Calculated properties

Compound & Case & Functional & Work function [eV] \\
\hline
NbPt3 & (100) film, about 9 Å thick, with Pd for the outermost Pt & r2SCAN & 4.74 \\